Task: estimate the r²SCAN+rVV10 result for the etch step (*O)2Si(CH3)2 + HCl(g) → (*O)2SiCl(CH3) + CH4(g) (HCl replacing CH3) on a-SiO2 surface at a coverage of 4.1 Si-CH3 nm⁻² (at the Si atom initially bonded to two O (1.64, 1.65 Å) and two C (1.84, 1.85 Å), 1.84 Å bond cleaved, 1.45 nm² surface cell) (remark: may include the release of crowding strain; one patch of a glass that a learned potential made; one site of one small amorphous model).
Answer: computed thin-slab E_gap incl. surface states after reaction and desorption of any volatile product 6.39 eV

Q: What does r²SCAN+rVV10 give for the reaction SiHCl3(g) → SiCl3* + H* (dissociative adsorption; SiCl3 goes to the Si rest atom and H to the Si adatom) at an adatom and the nearest rest atom (bare Si and bare Si) on clean Si(111)-2×2 with adatoms (slab area 1.54 nm² per cell) (remark: its k-points omit Γ, so the gap may be too wide)?
A: The computed electronic gap of the thin slab model with its surface states prior to the reaction step is 0.78 eV, the computed transition-state bandgap of the thin slab with surface states included is 0.72 eV and the computed band gap of the thin slab with adsorbed products (surface states included) is 0.70 eV.

Task: estimate the r²SCAN+rVV10 result for the etch step (*N)2(*NH)Si(NH2) + HF(g) + NH3(g) → (*N)2(*NH)SiF + NH3(g) + NH3(g) (HF replacing NH2, with NH3 as the proton's relay) on amorphous Si3N4 slab bearing 4.3 NH2 and 4.3 NH per square nanometer of surface (initial d(Si-N) = 1.71, 1.71, 1.81, 1.85 Å at the reacting Si, 1.71 Å bond broken, cell area 1.16 nm²) (remark: one patch of a glass that a learned potential made; one site of one small amorphous model; the surface is metastable, as it has a lower form).
Answer: computed thin-slab bandgap (before the etch step, surface states included) 3.74 eV